Simulation summary

Ga2LaH in P-6m2
functional: r2SCAN
computed band gap E_g: 0.0 eV

WTaC2 in R-3m
functional: r2SCAN
total magnetic moment per atom: 0.0 μ_B/atom